| formula | case | functional | remark | result |
|---|---|---|---|---|
| single Co adatom on Mo(110) with Bi in a quarter of its top layer | - | transition-state theory on RPBE with r2SCAN+rVV10's prefactor | not checked against measurements; the adatom is metastable, as it's lower once it enters or rearranges the surface; functionals disagree on its spin; the added element's arrangement is assumed | site-to-site jump frequency per path along the easiest direction at 25 °C 2.2e-06 s⁻¹; site-to-site jump frequency per path along the easiest direction at 100 °C 0.011 s⁻¹; site-to-site jump frequency per path along the easiest direction at 250 °C 170 s⁻¹; site-to-site jump frequency per path along the easiest direction at 400 °C 37000 s⁻¹ |
| monoclinic HfO2(-111) hydroxylated to 2.3 terminal OH/nm² and 2.3 bridging OH/nm² | reaction O-H* + AlMeCl2 → O-AlCl2* + CH4 (first ligand exchange), periodic cell with a 1.31 nm² cross section | HSE06-D3(BJ)//r2SCAN+rVV10 | not checked against measurements | reactant adsorption energy (negative if bound) -3.23 eV; ΔE from infinitely separated reactants to infinitely separated products -3.71 eV; reaction energy ΔE at the best site sampled, with reactants and products at infinite separation -3.80 eV; reaction energy from isolated reactants to adsorbed products (before desorption) -3.84 eV; volatile by-product desorption energy 0.13 eV |
| V impurity at the Σ5 (210)[001] symmetric tilt grain boundary in face-centered cubic Cu | 0.86 nm² per solute atom | PBEsol | the same calculation in r2SCAN missed its lab check | solute binding energy at the most stable site relative to a substitutional site in bulk Cu, negative if bound -0.19 eV |
| α-cristobalite SiO2(101) surface with 4.9 single silanol groups per nm² | Sr atom (bonded to 10 C, and to 3 O of the surface) of intact adsorbed SrCp2, surface concentration Γ = 0.61 nm⁻² | PBEsol ΔSCF on r2SCAN+rVV10 geometries | not checked against measurements | core-level Sr 3d5/2 binding-energy shift (relative to Sr bonded to 10 C in gaseous SrCp2) -1.40 eV |
| amorphous oxide with a metal composition of In:Ga:Zn = 1:1:2 | O atom (neighbours Zn at 2.03 Å (which has 4 O), In at 2.11 Å (6 O), Ga at 2.15 Å (5 O), In at 2.31 Å (4 O), Zn at 2.45 Å (5 O); 3.26 Å from the defect) at an O vacancy holding one H (charge -1; as H on metal; the missing O was bonded to 1 In, 1 Ga and 2 Zn; nearest metals In at 2.0 Å, Zn at 2.0 Å, Zn at 2.1 Å, Ga at 2.2 Å and Zn at 3.4 Å) | HSE06 on r2SCAN geometries | such values missed their lab check; a learned potential made the glass; metals trap two of the electrons, and in HSE06 such forms are almost never as stable as charge +1 | ¹⁷O NMR quadrupolar coupling parameter C_Q 3.01 MHz; electric field gradient asymmetry parameter 0.36 |
| bare Pt(111) slab | surface Pt atom (bonded to 2 H and 9 Pt; 0.1 Å above the adsorbate-free surface's top heavy atom; one of 3 alike) beside reacted trisilylamine (split into H3NSi3 (on Pt) and 6 × H (on Pt)), surface concentration Γ = 0.94 nm⁻² | r2SCAN on r2SCAN+rVV10 geometries | other products may be lower | Pt Bader charge (ground state) -0.04 e; final-state partial charge on Pt from Bader analysis, including the charge of the core hole 0.03 e |
| amorphous InGaZnO4 quenched at 3 K/ps | Zn atom (bonded to 4 O at 1.94 to 2.09 Å), sample 6, generated by quenching, no defect introduced | r2SCAN with semicore states | such values missed their lab check; a learned potential made the glass; the sign means little, as η is near 1 | QCC C_Q for Zn-67 -13.2 MHz |
| AlH(CH3)2Cl* → AlH(CH3)2* + Cl* step on the (101) face of Al/Cu-terminated θ-CuAl2 | - | r2SCAN+rVV10//rev-vdW-DF2 | the same calculation in rev-vdW-DF2 missed its lab check; a bond is so stretched that an adsorbate may be little more than its pieces | reaction barrier measured from the adsorbed reactant 0.45 eV |
| amorphous oxide of In and Zn in the atomic ratio 2:1 | In atom (bonded to 6 O at 2.12 to 2.30 Å) (the lower in coupling of 2 such), sample 8, generated by quenching, no defect introduced | LAK on r2SCAN geometries | such values missed their lab check, which had only other elements; a learned potential made the glass | ¹¹⁵In quadrupole coupling C_Q (eQV_zz/h) 46 MHz |
| hydroxyl-terminated α-Al2O3(0001) (15.3 μ-OH/nm²) | band of the O-H stretch of weakly hydrogen-bonded OH bonded to two Al (3 modes per cell) at the reacting site after the step O-H* + HfI4 → O-HfI3* + HI, lateral cell size 1.4 nm² | r2SCAN+rVV10 | such values missed their lab check in r2SCAN+rVV10; the product may have lower forms | ν̃_harm of the band's lowest-wavenumber component 3741 cm⁻¹; highest harmonic frequency in the band 3754 cm⁻¹ |
| an O vacancy with added F near the interface of HfO2/SiO2 on Si(001) | 0.1 Å into the amorphous SiO2 from interface 1, the upper (001) face of Si against SiO2 | HISS | one site in one model; not checked against measurements | energy change on passivation, with atoms exchanged with F2 molecules and the Fermi level at the centre of the silicon band gap (negative if energy is released) -3.64 eV; ΔE_pass (from HF, 1/2 H2 released, EF at Si midgap, negative if exothermic) -0.59 eV |
| otherwise hydrogen-covered silicon (001)-(2×1) surface | reaction GeH3C4H9(g) → GeH2C4H9* + H* (dissociative adsorption) at neighbouring atoms of two dimers in one row (bare Si and bare Si), 2.36 nm² slab cell | RPBE//r2SCAN+rVV10 | r2SCAN+rVV10 missed its lab check on barriers; the saddle may be that of another motion | activation energy from the adsorbed state 0.00 eV; transition-state energy relative to the separated reactants 0.09 eV; reverse barrier 2.12 eV; overall energy barrier (largest rise from any state to a later one) 0.09 eV |